Computed values

Within optB88-vdW//r2SCAN+rVV10, the reaction O-H* + SiMe2Cl2 → O-SiMe2Cl* + HCl (SiMe2Cl2 = dichlorodimethylsilane) on a-SiO2 with an OH site density of 4.1 sites/nm² (1.45 nm² cell) (remark: r2SCAN+rVV10 missed its lab check on barriers; one patch of a glass that a learned potential made; the adsorbed and transition states count from slightly different forms of the surface; the reference surface relaxed to a lower form; the slab has a lower form) is found to have an activation barrier from the adsorbed state of 1.14 eV.
The reaction GeH3Cl(g) → GeH3* + Cl* (dissociative adsorption) at the two atoms of one dimer (bare Si and bare Si) on otherwise hydrogen-terminated Si(001)-2×1 surface (2.36 nm² cell) was studied in HSE06-D3(BJ)//r2SCAN+rVV10 with a ωB97M-V cluster correction (remark: r2SCAN+rVV10 missed its lab check on barriers), where its activation energy from the adsorbed state equals 0.21 eV, its ΔETS (vs. separated reactants) equals -0.45 eV and its activation energy of the backward reaction equals 2.48 eV.